We ran r2SCAN + spin-orbit coupling on p-type carriers in Ag$_{3}$GeF$_{7}$ [Cm] (remark: The undoped crystal's own electrons and holes change the coefficient by 10 μV/K or more up to 10¹⁹ per cm³ at 900 K, and the second set's often at heavier doping and lower temperature too. Those values hang on the gap, and on giving electrons and holes the same relaxation time. r2SCAN usually makes a gap too narrow. HSE06 gives these bands a gap of 2.51 eV; The holes are so heavy that they may hop rather than move in bands, which the calculation assumes) and found that its maximum power factor per unit relaxation time (PF/τ) at 300 K is 11 ×10¹⁰ W/(m K² s), its maximum power factor per unit relaxation time (PF/τ) at 600 K is 13 ×10¹⁰ W/(m K² s) and its maximum power factor per unit relaxation time (PF/τ) at 900 K is 11 ×10¹⁰ W/(m K² s).

We ran HSE06 + spin-orbit coupling on conduction electrons in TlSbF$_{6}$ [R$\bar{3}$m] and found that its maximum power factor per unit relaxation time (PF/τ) at 300 K is 12 ×10¹⁰ W/(m K² s), its maximum power factor per unit relaxation time (PF/τ) at 600 K is 30 ×10¹⁰ W/(m K² s) and its maximum power factor per unit relaxation time (PF/τ) at 900 K is 45 ×10¹⁰ W/(m K² s).

When conduction electrons in DyPdSb [P6$_{3}$mc] is calculated with HSE06, the maximum power factor per unit relaxation time (PF/τ) at 300 K is 9.2 ×10¹⁰ W/(m K² s), the maximum power factor per unit relaxation time (PF/τ) at 600 K is 24 ×10¹⁰ W/(m K² s) and the maximum power factor per unit relaxation time (PF/τ) at 900 K is 33 ×10¹⁰ W/(m K² s).

We ran HSE06 + spin-orbit coupling on p-type carriers in zinc-blende AlAs [F$\bar{4}$3m] and found that its maximum power factor per unit relaxation time (PF/τ) at 300 K is 9.9 ×10¹⁰ W/(m K² s), its maximum power factor per unit relaxation time (PF/τ) at 600 K is 37 ×10¹⁰ W/(m K² s) and its maximum power factor per unit relaxation time (PF/τ) at 900 K is 74 ×10¹⁰ W/(m K² s).

We ran r2SCAN + spin-orbit coupling on p-type carriers in AgPSe$_{3}$ [C2/m] (remark: The undoped crystal's own electrons and holes change the coefficient by 10 μV/K or more up to 10¹⁹ per cm³ at 900 K, and the second set's often at heavier doping and lower temperature too. Those values hang on the gap, and on giving electrons and holes the same relaxation time. r2SCAN usually makes a gap too narrow. HSE06 gives these bands a gap of 1.53 eV) and found that its maximum power factor per unit relaxation time (PF/τ) at 300 K is 23 ×10¹⁰ W/(m K² s), its maximum power factor per unit relaxation time (PF/τ) at 600 K is 45 ×10¹⁰ W/(m K² s) and its maximum power factor per unit relaxation time (PF/τ) at 900 K is 62 ×10¹⁰ W/(m K² s).

We ran HSE06 + spin-orbit coupling on conduction electrons in LuCuS$_{2}$ [P3m1] and found that its maximum power factor per unit relaxation time (PF/τ) at 300 K is 29 ×10¹⁰ W/(m K² s), its maximum power factor per unit relaxation time (PF/τ) at 600 K is 76 ×10¹⁰ W/(m K² s) and its maximum power factor per unit relaxation time (PF/τ) at 900 K is 120 ×10¹⁰ W/(m K² s).

When holes in C10H24BrN2NaO5 [C2] is calculated with r2SCAN + spin-orbit coupling (remark: The holes are so heavy that they may hop rather than move in bands, which the calculation assumes), the maximum power factor per unit relaxation time (PF/τ) at 300 K is 1.4 ×10¹⁰ W/(m K² s), the maximum power factor per unit relaxation time (PF/τ) at 600 K is 0.97 ×10¹⁰ W/(m K² s) and the maximum power factor per unit relaxation time (PF/τ) at 900 K is 0.78 ×10¹⁰ W/(m K² s).

We ran r2SCAN + spin-orbit coupling on electrons in Sr2Ca2BiSbO [I4mm] (remark: The undoped crystal's own electrons and holes change the coefficient by 10 μV/K or more up to 10¹⁸ per cm³ at 900 K, and the second set's often at heavier doping and lower temperature too. Those values hang on the gap, and on giving electrons and holes the same relaxation time. r2SCAN usually makes a gap too narrow. HSE06 gives these bands a gap of 0.90 eV) and found that its maximum power factor per unit relaxation time (PF/τ) at 300 K is 2.7 ×10¹⁰ W/(m K² s), its maximum power factor per unit relaxation time (PF/τ) at 600 K is 7.0 ×10¹⁰ W/(m K² s) and its maximum power factor per unit relaxation time (PF/τ) at 900 K is 16 ×10¹⁰ W/(m K² s).